{"formula": "clean (101)-oriented anatase-type TiO2 surface", "case": "surface Ti atom (bonded to 5 O, and to O of the adsorbate; 0.7 Å below the adsorbate-free surface's top heavy atom) beside intact adsorbed H2O2, adsorbate coverage of 0.86 per nm²", "xc": "HSE06 ΔSCF on r2SCAN+rVV10 geometries", "remark": "less sure for a transition metal in a compound", "Ti 2p3/2 CLS relative to the substrate component [eV]": 0.00}
{"formula": "pristine TiN (100) facet", "case": "surface Ti atom (bonded to 5 N, and to S of the adsorbate; 0.4 Å above the adsorbate-free surface's top heavy atom) beside adsorbed atomic S, adsorbate coverage of 0.86 per nm²", "xc": "r2SCAN ΔSCF on r2SCAN+rVV10 geometries", "remark": "its lab check passed, but had no case like this; a bond of the surface opens", "Ti 2p3/2 CLS relative to the substrate component [eV]": 0.47, "Ti 2p3/2 CLS in the initial-state approximation, relative to the substrate peak [eV]": -0.05, "final-state (screening) contribution to the Ti 2p3/2 binding energy shift from the substrate line [eV]": 0.52}
{"formula": "bare C54-TiSi2(001)", "case": "surface Ti atom (bonded to 8 Si, and to Cl of the adsorbate; 0.1 Å above the adsorbate-free surface's top heavy atom; one of 3 alike) beside reacted InCl3 (split into In (on Si) and 3 × Cl (on Ti)), coverage 0.64 per nm²", "xc": "PBEsol ΔSCF on r2SCAN+rVV10 geometries", "remark": "its lab check passed, but had no case like this; the thin slab distorts; the surface is metastable, as it has a lower form; other products may be lower", "Ti 2p3/2 CLS relative to the substrate component [eV]": 0.81}